Simulation summary

| crystal | case | functional | remark | net Ru loading per cycle at T = 100 °C [atoms/nm²] |
|---|---|---|---|---|
| Ru growth on Ru(0001) by thermal ALD, half-cycle A: RuOF₄, half-cycle B: Si₂H₆ | doses: 10 Pa for 2 s then 100 Pa for 10 s, with 5 s purges | a mean-field microkinetic model on RPBE//rev-vdW-DF2 (worse than guessing on published processes) | this model missed its lab check; some by-products' volatility is assumed; no growth of Ru, with solid SiO2 favoured; that may be false, as this functional puts deposition too far uphill | 0.00 |